First-principles data

formula  symmetry  case  theory  surface energy [J/m2]
hexagonal Al2IrMg4Pt(11-20)  P-6m2  film thickness 4.3 Å  DFT (PBEsol)  1.30